Simulation summary

Within revPBE, InVGe2 in R3m is found to have a formation enthalpy of 0.29 eV atom⁻¹.
Within PBE+D3(BJ), Hf2SSeTe2 in Cm is found to have a formation enthalpy of -1.15 eV atom⁻¹.
Within DFT (LDA), Pb8SeTe7 in C2/m is found to have a formation enthalpy of -0.38 eV atom⁻¹.
FeMn3As4 in Pm was studied in SevenNet-l3i5 (machine-learned potential), where its formation enthalpy equals -0.30 eV atom⁻¹.
PrCoAl4 in Pmma was studied in DFT-PBE, where its formation enthalpy equals -0.51 eV atom⁻¹.
Within DFT-PBEsol, W8Ni3Co in Pm-3m is found to have a formation enthalpy of 0.79 eV atom⁻¹.
Within DFT-PBE, Co8Ta3Ti in P3m1 (remark: doubtful: it includes the strain energy of another functional's geometry) is found to have a formation enthalpy of -0.20 eV atom⁻¹.
NbGaC2 in P6_3mc was studied in PET-OMat-S+D3(BJ) (machine-learned potential), where its formation enthalpy equals 0.42 eV atom⁻¹.
Within DFT (LDA), WReS3Se in P3m1 (remark: doubtful: it includes the strain energy of another functional's geometry) is found to have a formation enthalpy of -0.73 eV atom⁻¹.
In experiments on ScN (Fm-3m), the formation enthalpy is -285 kJ/mol (298 K). rock-salt ScN in Fm-3m was studied in DFT-PBE, where its formation enthalpy equals -2.00 eV atom⁻¹.
Co3Fe13 in P4/mmm was studied in AM05 (remark: doubtful: it includes the strain energy of another functional's geometry), where its formation enthalpy equals -0.01 eV atom⁻¹.
Within DFT-r2SCAN, Zr3CN2 in C2/m (C2/m-ordered, unlike-pair fraction 50%) (remark: doubtful: it includes the strain energy of another functional's geometry) is found to have a formation enthalpy of -1.73 eV atom⁻¹.
Within DFT-PBE, Pb6C5Ge in P31m is found to have a formation enthalpy of 1.30 eV atom⁻¹.
Within LAK, Mg3Zn3S5Se in P3m1 (remark: doubtful: it includes the strain energy of another functional's geometry) is found to have a formation enthalpy of -1.36 eV atom⁻¹.
Within r²SCAN+rVV10, SnSi9 in R3m (remark: doubtful: it includes the strain energy of another functional's geometry) is found to have a formation enthalpy of 0.08 eV atom⁻¹.
CrTiN2 in Fd-3m was studied in PET-OMat-S (machine-learned potential), where its formation enthalpy equals -1.10 eV atom⁻¹.